{"formula": "Pt3PdIr", "sg": "No. 2", "xc": "r2SCAN", "mean atoms-in-molecules (AIM) charge on Ir [e]": 0.15, "mean atoms-in-molecules (AIM) charge on Pd [e]": 0.12, "mean atoms-in-molecules (AIM) charge on Pt [e]": -0.09}
{"formula": "Cs6OBr3", "sg": "No. 167", "xc": "r²SCAN+rVV10", "mean atoms-in-molecules (AIM) charge on Cs [e]": 0.73, "mean atoms-in-molecules (AIM) charge on O [e]": -1.46, "mean atoms-in-molecules (AIM) charge on Br [e]": -0.86}
{"formula": "Ca3PCl3 perovskite", "xc": "r²SCAN+rVV10", "mean atoms-in-molecules (AIM) charge on Ca [e]": 1.52, "mean atoms-in-molecules (AIM) charge on P [e]": -2.02, "mean atoms-in-molecules (AIM) charge on Cl [e]": -0.85}
{"formula": "Rh6SrAs4", "sg": "No. 187", "xc": "r2SCAN", "mean atoms-in-molecules (AIM) charge on Sr [e]": 1.36, "mean atoms-in-molecules (AIM) charge on Rh [e]": -0.18, "mean atoms-in-molecules (AIM) charge on As [e]": -0.07}
{"formula": "C14H10MnN6Ni", "sg": "No. 12", "xc": "r²SCAN+rVV10", "mean atoms-in-molecules (AIM) charge on Mn [e]": 1.59, "mean atoms-in-molecules (AIM) charge on Ni [e]": 0.76, "mean atoms-in-molecules (AIM) charge on C [e]": 0.39, "mean atoms-in-molecules (AIM) charge on N [e]": -1.43, "mean atoms-in-molecules (AIM) charge on H [e]": 0.08}
{"formula": "Ba3GeO", "sg": "No. 140", "xc": "r²SCAN+rVV10", "mean atoms-in-molecules (AIM) charge on Ba [e]": 1.21, "mean atoms-in-molecules (AIM) charge on Ge [e]": -2.14, "mean atoms-in-molecules (AIM) charge on O [e]": -1.49}
{"formula": "AlAuTi2", "sg": "No. 123", "xc": "r2SCAN", "mean atoms-in-molecules (AIM) charge on Ti [e]": 1.08, "mean atoms-in-molecules (AIM) charge on Au [e]": -2.48, "mean atoms-in-molecules (AIM) charge on Al [e]": 0.32}
{"formula": "LiSiON", "sg": "Pca21", "xc": "r2SCAN", "mean atoms-in-molecules (AIM) charge on Li [e]": 0.90, "mean atoms-in-molecules (AIM) charge on Si [e]": 3.22, "mean atoms-in-molecules (AIM) charge on O [e]": -1.69, "mean atoms-in-molecules (AIM) charge on N [e]": -2.43}
{"formula": "AlMnCrTi", "sg": "No. 216", "xc": "r2SCAN", "mean atoms-in-molecules (AIM) charge on Ti [e]": 1.06, "mean atoms-in-molecules (AIM) charge on Cr [e]": -0.49, "mean atoms-in-molecules (AIM) charge on Mn [e]": -1.11, "mean atoms-in-molecules (AIM) charge on Al [e]": 0.54}
{"formula": "CuPd6Sb", "sg": "No. 12", "xc": "r2SCAN", "mean atoms-in-molecules (AIM) charge on Pd [e]": -0.16, "mean atoms-in-molecules (AIM) charge on Cu [e]": 0.27, "mean atoms-in-molecules (AIM) charge on Sb [e]": 0.69}
{"formula": "NpMnCsS3", "sg": "No. 11", "xc": "r²SCAN+rVV10", "mean atoms-in-molecules (AIM) charge on Cs [e]": 0.82, "mean atoms-in-molecules (AIM) charge on Mn [e]": 1.08, "mean atoms-in-molecules (AIM) charge on Np [e]": 1.88, "mean atoms-in-molecules (AIM) charge on S [e]": -1.26}
{"formula": "Sn3Ta2Ti4C3", "sg": "No. 15", "xc": "r2SCAN", "mean atoms-in-molecules (AIM) charge on Ti [e]": 1.48, "mean atoms-in-molecules (AIM) charge on Ta [e]": 1.36, "mean atoms-in-molecules (AIM) charge on Sn [e]": -0.82, "mean atoms-in-molecules (AIM) charge on C [e]": -2.06}
{"formula": "MnS", "sg": "No. 38", "xc": "r2SCAN", "mean atoms-in-molecules (AIM) charge on Mn [e]": 1.20, "mean atoms-in-molecules (AIM) charge on S [e]": -1.20}
{"formula": "Ag2AlSnTe4", "sg": "I-4", "xc": "r²SCAN+rVV10", "mean atoms-in-molecules (AIM) charge on Ag [e]": 0.15, "mean atoms-in-molecules (AIM) charge on Al [e]": 1.97, "mean atoms-in-molecules (AIM) charge on Sn [e]": 0.73, "mean atoms-in-molecules (AIM) charge on Te [e]": -0.75}
{"formula": "PdTiHf4", "sg": "No. 123", "xc": "r2SCAN", "mean atoms-in-molecules (AIM) charge on Hf [e]": 0.38, "mean atoms-in-molecules (AIM) charge on Ti [e]": 0.17, "mean atoms-in-molecules (AIM) charge on Pd [e]": -1.50}
{"formula": "ordered TaW0.8Mo0.2", "sg": "No. 123", "xc": "r2SCAN", "mean atoms-in-molecules (AIM) charge on Ta [e]": 0.67, "mean atoms-in-molecules (AIM) charge on W [e]": -0.71, "mean atoms-in-molecules (AIM) charge on Mo [e]": -0.53}